Computed values

Task: estimate the HSE06 on r2SCAN geometries result for a Ga atom (bonded to 4 O; 2.54 Å from the defect) at interstitial H (charge -1; as a hydroxyl; nearest metals Zn at 2.4 Å, Zn at 2.5 Å, Zn at 2.5 Å, Ga at 2.5 Å and Zn at 2.9 Å) in a-InGaZnO (In:Ga:Zn = 1:1:2) (remark: such values missed their lab check; a learned potential made the glass; it may ionize in a larger cell; metals trap two of the electrons, and in HSE06 such forms are almost never as stable as charge +1).
Answer: quadrupole coupling C_Q of ⁷¹Ga -18.5 MHz

Q: What does r2SCAN give for a Ga atom (bonded to 5 O at 1.83 to 2.18 Å) in amorphous oxide of Ga and Zn in the atomic ratio 2:1 (defect-free, quenched sample 5) (remark: such values missed their lab check; a learned potential made the glass; the sign means little, as η is near 1)?
A: The quadrupole coupling C_Q of ⁷¹Ga is 18.6 MHz and the field-gradient asymmetry η is 0.91.

Task: estimate the HSE06 on r2SCAN geometries result for a Ga atom (bonded to 4 O; 3.85 Å from the defect) at interstitial H (charge -1; as H on metal; nearest metals Ga at 1.6 Å, Ga at 2.3 Å, Ga at 2.8 Å, Ga at 2.9 Å and Zn at 3.0 Å) in amorphous Ga-Zn oxide (Ga:Zn = 5:1) (remark: such values missed their lab check; a learned potential made the glass; usually not the lowest form at this charge).
Answer: quadrupole coupling C_Q of ⁷¹Ga 26.3 MHz

Task: estimate the r2SCAN result for a Ga atom (bonded to 4 O; to 5 O without the defect; 2.77 Å from the defect) at interstitial H (charge -1; as a hydroxyl; nearest metals In at 2.6 Å, Ga at 2.6 Å, In at 2.7 Å, Ga at 2.8 Å and In at 2.8 Å) in a-InGaZnO (In:Ga:Zn = 2:3:1) (remark: such values missed their lab check; a learned potential made the glass; metals trap two of the electrons, and in HSE06 such forms are almost never as stable as charge +1; includes a lasting rearrangement of the glass).
Answer: quadrupole coupling C_Q of ⁷¹Ga 26.0 MHz and field-gradient asymmetry η 0.63

Q: What does r2SCAN give for a Ga atom (bonded to 4 O at 1.84 to 1.87 Å) in amorphous oxide of In and Ga in the atomic ratio 1:5 (defect-free, quenched sample 4) (remark: such values missed their lab check; a learned potential made the glass)?
A: The quadrupole coupling C_Q of ⁷¹Ga is -20.7 MHz and the field-gradient asymmetry η is 0.89.

Q: What does HSE06 on r2SCAN geometries give for a Ga atom (neighbours O at 1.83, 1.85, 1.89 and 1.91 Å; nearest metal Ga at 3.04 Å; 3.76 Å from the defect) at an O vacancy (charge +2; the missing O was bonded to 1 In and 2 Ga; nearest metals In at 2.1 Å, Ga at 2.2 Å, Ga at 2.4 Å, Ga at 3.0 Å and Ga at 3.7 Å) in amorphous In-Ga oxide (In:Ga = 1:2) (remark: such values missed their lab check; a learned potential made the glass; includes a lasting rearrangement of the glass)?
A: The quadrupole coupling C_Q of ⁷¹Ga is 25.2 MHz and the field-gradient asymmetry η is 0.34.

Task: estimate the HSE06 on r2SCAN geometries result for a Ga atom (neighbours O at 1.91, 1.92, 1.94 and 2.08 Å; H at 1.65 Å; nearest metal In at 3.15 Å; 1.65 Å from the defect) at an O vacancy holding one H (charge -1; as H on metal; the missing O was bonded to 1 In and 2 Ga; nearest metals Ga at 1.8 Å, Ga at 2.0 Å, In at 2.4 Å, Ga at 2.8 Å and In at 3.1 Å) in amorphous In-Ga oxide (In:Ga = 2:1) (remark: such values missed their lab check; a learned potential made the glass; it may ionize in a larger cell; metals trap two of the electrons, and in HSE06 such forms are almost never as stable as charge +1).
Answer: quadrupole coupling C_Q of ⁷¹Ga 15.4 MHz and field-gradient asymmetry η 0.82

Q: What does HSE06 on r2SCAN geometries give for a Ga atom (bonded to 4 O at 1.81 to 1.89 Å) (the higher in coupling of 2 such) in amorphous Ga-Zn oxide (Ga:Zn = 1:1) (defect-free, quenched sample 5) (remark: such values missed their lab check; a learned potential made the glass)?
A: The quadrupole coupling C_Q of ⁷¹Ga is 11.6 MHz.

Task: estimate the HSE06 on r2SCAN geometries result for a Ga atom (with a share of the trapped electrons; neighbours O at 1.93, 1.94 and 2.18 Å; nearest metal Ga at 2.45 Å; 2.33 Å from the defect) at an O vacancy (charge 0; the missing O was bonded to 3 Ga; nearest metals Ga at 2.1 Å, Ga at 2.1 Å, Ga at 2.3 Å, Ga at 3.0 Å and Ga at 3.2 Å) in glassy Ga2O3 (remark: such values missed their lab check; a learned potential made the glass).
Answer: quadrupole coupling C_Q of ⁷¹Ga 36.4 MHz and field-gradient asymmetry η 0.75